DFT results

Within PBEsol, a W-on-Hf substitution (WHf) (site 1 of 3) in Hf₃P₂ in Pnma, No. 62 (sublattice concentration 1/24) is found to have a substitution energy of 2.0 eV. Within HSEsol, the (112̄0) facet of SnSi₅ in P3m1, No. 156 (hydrogen-terminated film, 5.9 Å thick) is found to have a CBM depth below vacuum of 3.2 eV.